crystal  method  remark  thermodynamic energy threshold E_thr at 0 K [eV]
the gas-phase ion-pair formation e⁻ + SiCl3(NHtBu) → SiCl2(NHtBu)⁺ + Cl⁻ + e⁻  r2SCAN-D4//ωB97X-D3(BJ)  not checked against measurements  7.78